At the rev-vdW-DF2 level, the reaction cyclo[CCHCHCHCHCH]* → CHCHCHCHCHC* on Al-terminated γ-TiAl(110) shows a C-C distance in the transition state (breaking bond) of 1.99 Å, a magnitude of the transition state's imaginary frequency (rigid slab) of 386 cm-1, a net Bader charge on the adsorbate in the transition state of -3.54 e and a zero-point correction to the forward barrier of -0.19 eV.
At the r2SCAN+rVV10//rev-vdW-DF2 level, the dissociation of adsorbed CHC(C)OH into adsorbed CHC(C)O and H on Rh(211) (remark: not checked against measurements; the slab's lower magnetic state isn't used) shows a reaction energy (each species adsorbed separately) of 0.13 eV.
At the HISS level, V_O filled by two H in low-density amorphous InGaZnO$_4$ (mass density 5.24 g/cm³) (remark: a learned potential made the glass; not checked against measurements) shows a standard deviation over sites of the reaction energy per H of filling the vacancy from H2 gas (charge 0 when empty and 0 when filled, Fermi level at the conduction band minimum) of 0.26 eV and a standard deviation over sites of the reaction energy per H of filling the vacancy from H2 gas (charge +2 when empty and 0 when filled, Fermi level at the conduction band minimum) of 0.30 eV.
According to one-shot HSE06 on r2SCAN+rVV10 orbitals and geometries, a t-HfO$_2$ (101) slab in vacuum (P42/nmc, 5 cation layers) (indexed on a 3.6 × 3.6 × 5.2 Å cell, with 1 × (3 O replaced by 2 N) on each face per 45 Å² cell) (remark: not checked against measurements; it may have no barrier to the lower form; only metastable; the k-mesh can miss a band edge) has an ionisation energy (mean of both faces) of 6.41 eV, an electron affinity (mean of both faces) of 1.69 eV and a computed band gap (counting any surface states) of 4.72 eV.
At the PBEsol (partly with r2SCAN force constants) + T-matrix and Boltzmann transport level, Zr incorporated on the C sublattice in β-SiC (neutral, Zr relaxed off the site, like an interstitial beside a vacancy, 1e20 defects/cm³) (remark: the same calculation in r2SCAN missed its lab check; may not be converged in the phonon mesh; from a small supercell, whose images affect the defect strongly) shows a reduction of the lattice thermal conductivity at 300 K of 73 % and an added thermal resistivity at 300 K of 5.7 m K/kW.
At the r2SCAN-D4/SMD//B3LYP-D4 level, the cleavage of the In–Sb bond by aqueous OH⁻ in the In(OH)$_2$(H$_2$O)-SbH$_2$ cluster model of InSb (3 further explicit waters, etchant at 1 mol/L, hydrolysis) (remark: this method missed its lab check; the metal has fewer neighbors than in many solids, so may react far more easily than its film; the metal may hold too few waters; ωB97M-V's barriers on metals are below measured ones) shows a Gibbs energy barrier at 25 °C (largest rise from the reactants or any minimum reached first) of 114.9 kJ/mol and a log10 of the Eyring rate per bond in s⁻¹ (25 °C, 1 mol/L of etchant) of -7.3.
According to HSE06 on r2SCAN geometries, an O atom (bonded to 3 In; 2.51 Å from the defect) at an O vacancy (charge +2; the missing O was bonded to 4 In; nearest metals In at 2.3 Å, In at 2.3 Å, In at 2.6 Å, In at 2.6 Å and In at 3.3 Å) in amorphous phase of In-Ga-Zn-O with 4:2:3 cation stoichiometry (remark: such values missed their lab check; a learned potential made the glass) has a quadrupole coupling C_Q of ¹⁷O of 6.60 MHz.
At the PBEsol level, the band of the O-H stretch of hydrogen-bonded OH bonded to two Al (the lower in wavenumber of 2 such; one mode per cell) at the reacting site after the step O-H* + MoCl5 → O-MoCl4* + HCl on hydroxylated α-Al2O3(0001), with 15.3 bridging OH per nm² (1.4 nm² cell) (remark: such values missed their lab check in r2SCAN+rVV10; the product may have lower forms) shows a harmonic wavenumber of 3386 cm-1.
According to HSE06-D3(BJ)//r2SCAN+rVV10, the reaction O-H* + MoO2Cl2 → O-MoO2Cl* + HCl at a full inhibitor layer of 2,2,6,6-tetramethyl-3,5-heptanedione (enol) (bound by Hthd + OH* → C11H19O2* + H2O; 1.4 per nm²), less one molecule per cell, on amorphous SiO2 with 4.1 OH per nm² (1.45 nm² cell) (remark: not checked against measurements; one patch of a glass that a learned potential made; the slab has a lower form) has a transition-state energy (relative to the separated reactants) of -0.39 eV, an activation barrier (from the adsorbed state) of 0.61 eV, a reaction energy (from the separated reactants to the adsorbed products) of -0.85 eV and a reaction energy (from the separated reactants to the separated products) of -0.39 eV.
According to r2SCAN+rVV10, MoOF4 adsorbed on a full inhibitor layer of acetylacetone (enol) (bound by Hacac → C5H7O2* + ½ H2; 2.7 per nm²), less one molecule per cell, on clean (110) facet of W (1.48 nm² cell) has a shortest distance from the molecule's O to the surface's W of 1.98 Å, a shortest distance from the molecule's Mo to the surface's W of 2.66 Å, a height of the precursor's Mo above the undisturbed layer's top heavy atom of -1.2 Å and a net Bader charge of the adsorbed molecule of -1.93 e.
At the PBEsol on HSE06 geometries level, O incorporated on the N sublattice adjacent to Mg incorporated on the Si sublattice in β-Si$_3$N$_4$ (charge +1, spin 1, on the N site with 3 Si at a mean 1.74 Å, about C1 symmetry, nucleus: Mg with 3 N at 1.90 to 2.01 Å and 1 O at 1.94 Å, part of the defect, 1.97 Å from the atom with the most spin) shows a quadrupole coupling eQVzz/h of ²⁵Mg of -8.78 MHz and a net spin on the atom (in its Voronoi cell) of 0.000 electrons.
At the optB88-vdW//r2SCAN+rVV10 level, H2 adsorbed on a full inhibitor layer of bis(dimethylamino)dimethylsilane (bound by SiMe2(NMe2)2 + H* → SiC4H12N* + C2H7N; 2.0 per nm²) on a-TiO$_2$ with an OH site density of 4.1 sites/nm² (1.46 nm² cell) (remark: r2SCAN+rVV10 missed its lab check on layers' densities and losses; one patch of a glass that a learned potential made) shows a molecular adsorption energy (negative if bound) of -0.09 eV.